Compound, Symmetry, Functional, Result
Ba₂LaYSe₄, #10, r²SCAN+rVV10, colour CIELAB (L*) 30; colour CIELAB (a*) 13; colour CIELAB (b*) -12; colour CIELAB (C*) 18
Sc₁₀C₃Bi₄, #139, r²SCAN, "electrons per atom (filled shells, Sc 3d) 1.9; band centre from the Fermi level (filled shells, Sc 3d) -2.52 eV; electrons per atom (filled shells, C 2p) 3.5; band centre from the Fermi level (filled shells, C 2p) -3.18 eV; electrons per atom (filled shells, Bi 6s) 1.7; band centre from the Fermi level (filled shells, Bi 6s) -11.99 eV"
Y6AsTe5, C2/m, r²SCAN+rVV10, states at the Fermi level per eV per atom of its element (Y 4d) 0.81; states at the Fermi level per eV per atom of its element (As 4s) 0.003; states at the Fermi level per eV per atom of its element (As 4p) 0.033; states at the Fermi level per eV per atom of its element (Te 5s) 0.005; states at the Fermi level per eV per atom of its element (Te 5p) 0.066
Sc₆Rh₇Ga₁₆, #225, r²SCAN, interband ε2 (3 eV) 11; interband ε2 (5 eV) 11